Simulation summary

* gas-phase dissociative ionization e⁻ + tmeda → (CH3)2NCHCH2N(CH3)2⁺ + H + 2 e⁻, parent molecule: tetramethylethylenediamine: ωB97M-V//ωB97X-D3(BJ) thermochemical threshold Eth(0 K) 8.88 eV